First-principles data

## α-quartz SiO$_{2}$, (Cu$_\text{i}$ + B$_\text{Si}$) complex, charge 0, atom: Cu with 4 O at 2.00 to 2.41 Å and 1 B at 2.59 Å, part of the defect
r2SCAN ΔSCF results
remark: such values missed their lab check, which had only other elements
Cu 2p BE shift referenced to the Cu_i defect with charge +1: -1.61 eV
Cu 2p BE shift due to initial-state effects, relative to the Cu_i defect at q = +1: -1.63 eV
final-state contribution to the Cu 2p core-level shift relative to interstitial Cu in charge state +1: 0.02 eV

## monoclinic HfO2 in P21/c, Sc on Hf's site next to interstitial Cu, charge 0, atom: Cu with 5 O at 2.00 to 2.25 Å, 1 Sc at 2.44 Å and 2 Hf at 2.65 to 2.82 Å, part of the defect
r2SCAN ΔSCF results
remark: such values missed their lab check, which had only other elements
Cu 2p core-level binding energy shift relative to substitutional Cu on the Hf site in charge state -3: 2.50 eV
initial-state component of the Cu 2p XPS chemical shift, referenced to copper substituting for hafnium in the -3 charge state: 2.71 eV
final-state screening term in ΔE$_{B}$(Cu 2p) relative to Cu_Hf(q = -3): -0.21 eV